amorphous InGaZnO4 with 6.9 OH per nm², band of the C-C stretch of CH3 bonded to C (one mode per cell) at the reacting site before the step O-H* + O-ZnEt* → (O)2Zn* + C2H6 (earlier: ZnEt2 binds at O-H and loses Et as C2H6), 1.2 nm² cell
functional: r2SCAN+rVV10
remark: one small patch, and a learned potential made the glass
mean length of the stretching bonds: 1.531 Å
Cartesian force constant between the bond's two atoms (along the bond): 17.9 eV/Å²
share of the named motion in the band: 71 %

otherwise H-terminated Si(110), band of the Si-Cl stretch of Cl bonded to Si (2 modes per cell) at the reacting site after the step SiH2Cl2(g) → SiH2Cl* + Cl* (at two bonded surface atoms (bare Si and bare Ge)), cell covering 1.3 square nanometres
functional: r2SCAN+rVV10
remark: the product may have lower forms
mean length of the stretching bonds: 2.071 Å
Cartesian force constant between the bond's two atoms (along the bond): 13.8 eV/Å²